Simulation summary

interstitial C atom close to the interface between Al2O3 and 4H-SiC(0001), Al2O3/4H-SiC interface #2 (C-face, (000-1)), 4.4 Å on the amorphous Al2O3 side, neighbours 1 Al + 2 O for q = +2 and 3 Al + 1 O for q = -2; HSE06 (remark: one site in one model; the glass itself may hold the carrier; includes a wider rearrangement of the stack; the defect moves or rebonds away from this site; this method missed its lab check; includes rebonding); vertical (-2 → -1) level relative to the valence band maximum of 4H-SiC 0.22 eV; Franck-Condon relaxation energy in charge state -1 after the vertical transition from -2 2.16 eV; mass-weighted atomic displacement on charge capture or emission, ΔQ (-1/-2) 8.7 amu^½ Å
V_C near the interface of SiO2 on the 4H polytype of SiC, (1-100) face, in 4H-SiC, 2.1 Å from interface 2, site coordinated by 4 Si; HSE06 (remark: one site in one model; this method missed its lab check; includes rebonding); vertical (-1 → -2) level relative to the valence band maximum of 4H-SiC 3.59 eV; Franck-Condon relaxation energy in charge state -2 after the vertical transition from -1 0.69 eV; vertical (-2 → -1) level relative to the valence band maximum of 4H-SiC 2.32 eV; Franck-Condon relaxation energy in charge state -1 after the vertical transition from -2 0.59 eV; mass-weighted atomic displacement on charge capture or emission, ΔQ (-1/-2) 3.2 amu^½ Å